Simulation summary

[DFT (r2SCAN)] non-crystalline In-Ga oxide of metal composition In:Ga = 2:1, In atom (bonded to 4 O; to 5 O without the defect; 2.75 Å from the defect) at two interstitial H from a split H2 (charge 0; as one H on metal and a hydroxyl; the metals nearest to either H are In at 1.8 Å, Ga at 2.6 Å, In at 2.7 Å, In at 2.7 Å and In at 2.8 Å) (remark: such values missed their lab check, which had only other elements; a learned potential made the glass): C_Q(¹¹⁵In) = -297 MHz, EFG tensor asymmetry = 0.73